DFT results

formula; symmetry; method; result; experiment
Ni3GeN; Pm-3m, cubic; r²SCAN; "density 8.07 g/cm³; energy above competing phases 216 meV/atom; cohesive energy 4.51 eV/atom; states at Fermi level 0.85 per eV per atom"; -
RbF; P6_3/mmc, hexagonal; r²SCAN; "density 3.87 g/cm³; energy above competing phases 36 meV/atom; cohesive energy 3.65 eV/atom"; "RbF (Fm-3m): cohesive energy = 710 kJ/mol (atomization energy of the solid, per formula unit); RbF (rock salt, Fm-3m): density = 3.843 g/cm³ (polycrystal)"